Computed values

| Formula | Functional | Remark | Rate per path of exchange with a surface atom (25 °C) [s⁻¹] | Rate per path of exchange with a surface atom (100 °C) [s⁻¹] | Rate per path of exchange with a surface atom (250 °C) [s⁻¹] | Rate per path of exchange with a surface atom (400 °C) [s⁻¹] |
|---|---|---|---|---|---|---|
| isolated Cu adatom on Cu(100) with in-surface Zr at a concentration of 1/4 ML | transition-state theory on RPBE with r²SCAN+rVV10's prefactor | not checked against measurements; a lower route may have been missed; the adatom is metastable, as it's lower once it enters or rearranges the surface; the adatom is partly embedded, or the surface buckles under it; the added element's arrangement is assumed; the prefactor is assumed, and may be tenfold off | 2.2e+07 | 2.8e+08 | 5.2e+09 | 2.6e+10 |